DFT results

Within r2SCAN+rVV10 shifted to the HSE06 gap, SrIn2P2 [P21/m] is found to have a refractive index extrapolated to infinite wavelength of 3.24, a high-frequency dielectric constant ε_∞ of 10.5, a refractive index n (λ = 589 nm) of 3.92, a long-wavelength refractive-index anisotropy of 0.095, a birefringence at 589 nm of 0.159 and a threshold energy for direct absorption of 1 per micrometer of 1.62 eV.
Sm4Ge3S12 [R3c] was studied in r2SCAN shifted to the HSE06 gap, where its refractive index extrapolated to infinite wavelength equals 2.55, its high-frequency dielectric constant ε_∞ equals 6.52, its refractive index n (λ = 589 nm) equals 2.71, its long-wavelength refractive-index anisotropy equals 0.011, its birefringence at 589 nm equals 0.011 and its Abbe's number equals 13.
TlTcH2Cl8 [C2/m] was studied in r2SCAN+rVV10 shifted to the HSE06 gap, where its refractive index extrapolated to infinite wavelength equals 2.52, its high-frequency dielectric constant ε_∞ equals 6.34, its long-wavelength refractive-index anisotropy equals 1.294, its birefringence at 589 nm equals 0.225, its threshold energy for direct absorption of 1 per micrometer equals 1.13 eV and its computed absorption onset energy minus bandgap equals 0.46 eV.
Within r2SCAN+rVV10 shifted to the HSE06 gap, Rb2MgGeCl6 [Fm-3m] is found to have a refractive index extrapolated to infinite wavelength of 1.84, a high-frequency dielectric constant ε_∞ of 3.39, a refractive index n (λ = 589 nm) of 1.89, an Abbe's number of 23, a threshold energy for direct absorption of 1 per micrometer of 4.39 eV and a computed absorption onset energy minus bandgap of 0.38 eV.
Within r2SCAN+U+rVV10 shifted to the HSE06 gap, Na6CoBr6Cl2 [R-3m] is found to have a refractive index extrapolated to infinite wavelength of 1.70, a high-frequency dielectric constant ε_∞ of 2.88, a refractive index n (λ = 589 nm) of 1.73, an Abbe's number of 35, a threshold energy for direct absorption of 1 per micrometer of 4.41 eV and a computed absorption onset energy minus bandgap of 0.45 eV.
CsTl2CdF5 [Immm] was studied in r2SCAN shifted to the HSE06 gap, where its refractive index extrapolated to infinite wavelength equals 1.75, its high-frequency dielectric constant ε_∞ equals 3.08, its refractive index n (λ = 589 nm) equals 1.79, its long-wavelength refractive-index anisotropy equals 0.005, its birefringence at 589 nm equals 0.001 and its Abbe's number equals 29.
Within r2SCAN+rVV10 shifted to the HSE06 gap, UBr2F2 [C2/m] is found to have a refractive index extrapolated to infinite wavelength of 1.78, a high-frequency dielectric constant ε_∞ of 3.17, a refractive index n (λ = 589 nm) of 1.83, a long-wavelength refractive-index anisotropy of 0.309, a birefringence at 589 nm of 0.352 and an Abbe's number of 20.
Within r2SCAN shifted to the HSE06 gap, CaBiO2Cl [P21/m] is found to have a refractive index extrapolated to infinite wavelength of 1.96, a high-frequency dielectric constant ε_∞ of 3.82, a refractive index n (λ = 589 nm) of 2.00, a long-wavelength refractive-index anisotropy of 0.094, a birefringence at 589 nm of 0.102 and an Abbe's number of 27.
Cs2CdZnF6 [Fm-3m] was studied in r2SCAN shifted to the HSE06 gap, where its refractive index extrapolated to infinite wavelength equals 1.58, its high-frequency dielectric constant ε_∞ equals 2.50, its refractive index n (λ = 589 nm) equals 1.59, its Abbe's number equals 76, its threshold energy for direct absorption of 1 per micrometer equals 6.84 eV and its computed absorption onset energy minus bandgap equals 1.09 eV.
As measured, SiO2 (phase not stated) has a size of the birefringence of 0.009. As measured, SiO2 (quartz, P3121) has a refractive index of 1.553 (at 589.3 nm, 293 K). As measured, SiO2 (α-quartz, P3121) has an electronic permittivity of 2.4. CDO-type zeolite SiO2 [Cmcm] was studied in r2SCAN shifted to the HSE06 gap, where its refractive index extrapolated to infinite wavelength equals 1.38, its high-frequency dielectric constant ε_∞ equals 1.90, its refractive index n (λ = 589 nm) equals 1.39, its long-wavelength refractive-index anisotropy equals 0.002, its birefringence at 589 nm equals 0.002 and its Abbe's number equals 86.
Within r2SCAN+U shifted to the HSE06 gap, ZnNiTiO(PO4)2 [Pnma] is found to have a refractive index extrapolated to infinite wavelength of 1.81, a high-frequency dielectric constant ε_∞ of 3.27, a refractive index n (λ = 589 nm) of 1.84, a long-wavelength refractive-index anisotropy of 0.040, a birefringence at 589 nm of 0.046 and an Abbe's number of 36.
GdCoO3 [Pnma] was studied in r2SCAN+U shifted to the HSE06 gap, where its refractive index extrapolated to infinite wavelength equals 2.37, its high-frequency dielectric constant ε_∞ equals 5.62, its refractive index n (λ = 589 nm) equals 2.49, its long-wavelength refractive-index anisotropy equals 0.025, its birefringence at 589 nm equals 0.034 and its Abbe's number equals 14.